Calculated properties

monoclinic ordered MgSn0.5Ge0.5N2 [No. 7], temperature: 300, bands: hse06, carriers: electrons, doping: 19; derived from AMSET without the carriers' screening of phonons (r2SCAN's bands fitted to HSE06's, with spin-orbit coupling), and from the phonons' Boltzmann equation (r2SCAN); zT_max (n-type, 300 K, calculated κ_lat) 0.0028